Calculated properties

## MnFeTe2 (P-3m1, trigonal), -1% (0001) biaxial strain
GGA-PBE results
magnetic moment per atom: 1.15 Bohr magnetons per atom

## TiMoCo4 (P-6m2, hexagonal), [0001], [1-100] shear strain component = +3.6%
GGA-PBE results
magnetic moment per atom: 0.42 Bohr magnetons per atom

## NiPS3 (nickel phosphorus trisulfide) (C2/m, monoclinic)
PBE+D3(BJ) results
remark: not the ground state
magnetic moment per atom: 0.39 Bohr magnetons per atom

## Ti3VO8 (Cmmm, orthorhombic)
TPSS results
magnetic moment per atom: 0.08 Bohr magnetons per atom

## NaScCrO4 (P21, monoclinic)
PBE+U results
magnetic moment per atom: 0.29 Bohr magnetons per atom

## Ba2FeSnO6 (P4/mmm, tetragonal), -2.25% [001] uniaxial strain
GGA-PBE results
magnetic moment per atom: 0.37 Bohr magnetons per atom

## Ca5HfMn4O15 (R-3m, rhombohedral)
PBE+U results
magnetic moment per atom: 0.00 Bohr magnetons per atom

## Co2SSe (P4mm, tetragonal)
DFT-LDA results
magnetic moment per atom: 0.00 Bohr magnetons per atom

## Ti2CuAl (P4/mmm, tetragonal)
GGA-PBEsol results
magnetic moment per atom: 0.00 Bohr magnetons per atom

## V2SSe2 (P-3m1), at 1 GPa
rSCAN results
magnetic moment per atom: 0.80 Bohr magnetons per atom

## FePt3 (P4/mmm, tetragonal), +2.25% (001) biaxial strain
GGA-PBEsol results
magnetic moment per atom: 0.00 Bohr magnetons per atom
measured: unstrained FePt3 (disordered fcc, Fm-3m): saturation moment per atom = 1 μB (disordered by cold working, low temperature)

## Mn3CoSi4 (R3, rhombohedral), -3% [0001] uniaxial strain
r²SCAN results
magnetic moment per atom: 0.82 Bohr magnetons per atom